At the HSEsol level, MgNiSn2 in Cmmm, No. 65 shows a density of states N(E) averaged over approximately E_F ± 0.4 eV of 0.267 states/eV per atom.

At the r2SCAN meta-GGA level, a neutral S vacancy (4-fold site) in KAlS2 in C2 (32-atom cell, from the pure elements) shows a formation energy E_f of 3.81 eV.